Ni6Ge3Sb [Amm2], (011) surface | RPBE | adsorption energy of atomic hydrogen at the GGA-RPBE level -0.44 eV | adsorption energy of atomic sulfur at the GGA-RPBE level -1.01 eV | RPBE adsorption energy difference E_ads(H) − E_ads(S) 0.58 eV